## gas-phase dissociative electron attachment e⁻ + NbF5(NHMe2) → NbF5⁻ + HNMe2
PBE0-D3(BJ)//ωB97X-D3(BJ) results
remark: not checked against measurements
thermodynamic threshold (T = 0 K): -0.50 eV

## gas-phase dissociative ionization e⁻ + Co(CO)(NO)(thf) → Co(NO)(thf) + CO⁺ + 2 e⁻, thf: tetrahydrofuran
B2GP-PLYP-D3(BJ)//ωB97X-D3(BJ) results
remark: not checked against measurements
thermodynamic threshold (T = 0 K): 15.11 eV

## the gas-phase dissociative ionization e⁻ + Ti(NMe2)(OH)3 → Ti(OH)3 + NMe2⁺ (rearranged) + 2 e⁻
CCSD(T)//ωB97X-D3(BJ) results
remark: not checked against measurements
thermodynamic threshold (T = 0 K): 8.95 eV

## gas-phase dissociative ionization e⁻ + Sb(tBu)Cl2 → SbCl2 + tBu⁺ + 2 e⁻
PBE0-D3(BJ)//ωB97X-D3(BJ) results
remark: not checked against measurements
thermodynamic threshold (T = 0 K): 8.88 eV

## gas-phase dissociative ionization e⁻ + Sc(OH)(OiPr)2 → Sc(OiPr)2 + OH⁺ + 2 e⁻
B2GP-PLYP-D3(BJ)//ωB97X-D3(BJ) results
remark: not checked against measurements
thermodynamic threshold (T = 0 K): 18.35 eV

## gas-phase dissociative ionization e⁻ + SeMe(SMe) → SeMe + SMe⁺ (rearranged) + 2 e⁻
r2SCAN-D4//ωB97X-D3(BJ) results
remark: not checked against measurements
thermodynamic threshold (T = 0 K): 10.33 eV

## gas-phase dissociative electron attachment e⁻ + LaCp2(SiH3) → LaCp(SiH3) + Cp⁻
B2GP-PLYP-D3(BJ)//ωB97X-D3(BJ) results
remark: not checked against measurements
thermodynamic threshold (T = 0 K): 2.80 eV

## gas-phase dissociative ionization e⁻ + Se(OiPr)2 → Se(OiPr) + OiPr⁺ (rearranged) + 2 e⁻
ωB97M-V//ωB97X-D3(BJ) results
remark: not checked against measurements
thermodynamic threshold (T = 0 K): 8.01 eV

## gas-phase dissociative ionization e⁻ + B(NH2)(NHtBu)2 → B(NH2)(NHtBu) + NHtBu⁺ (rearranged) + 2 e⁻
ωB97M-V//ωB97X-D3(BJ) results
remark: not checked against measurements
thermodynamic threshold (T = 0 K): 9.95 eV

## polar dissociation of an isolated CoI(CO)3 molecule to CoI(CO)2⁻ and CO⁺ by electron impact
CCSD(T)//ωB97X-D3(BJ) results
remark: not checked against measurements; some of this molecule's thresholds have a large triples correction; a ground state's spin is unsure
thermodynamic threshold (T = 0 K): 12.97 eV

## the gas-phase dissociative ionization e⁻ + SeH(OSiMe3) → Se(OSiMe3) + H⁺ + 2 e⁻
PBE0-D3(BJ)//ωB97X-D3(BJ) results
remark: not checked against measurements
thermodynamic threshold (T = 0 K): 16.52 eV

## gas-phase dissociative electron attachment e⁻ + Cu(nacnac)(CNMe) → Cu(CNMe)⁻ (as loosely held pieces) + nacnac, CNMe: methyl isocyanide, nacnac: N,N'-dimethyl-2,4-pentanediiminato
B2GP-PLYP-D3(BJ)//ωB97X-D3(BJ) results
remark: not checked against measurements; spin-contaminated
thermodynamic threshold (T = 0 K): 3.93 eV

## gas-phase dissociative electron attachment e⁻ + AlMe(NMe2)2 → Al(NMe2)2 + CH3⁻
CCSD(T)//ωB97X-D3(BJ) results
remark: not checked against measurements
thermodynamic threshold (T = 0 K): 3.55 eV

## gas-phase dissociative ionization e⁻ + PdCl2(tmeda) → PdCl(tmeda)⁺ + Cl + 2 e⁻, tmeda: tetramethylethylenediamine
ωB97M-V//ωB97X-D3(BJ) results
remark: not checked against measurements
thermodynamic threshold (T = 0 K): 9.72 eV

## gas-phase dissociative electron attachment e⁻ + BMe2(dmp) → BMe2 + dmp⁻, dmp: 3-dimethylaminopropyl
CCSD(T)//ωB97X-D3(BJ) results
remark: not checked against measurements
thermodynamic threshold (T = 0 K): 4.95 eV

## gas-phase dissociative electron attachment e⁻ + PdCl2(tmeda) → PdCl(tmeda)⁻ (rearranged) + Cl, tmeda: tetramethylethylenediamine
ωB97M-V//ωB97X-D3(BJ) results
remark: not checked against measurements
thermodynamic threshold (T = 0 K): 2.39 eV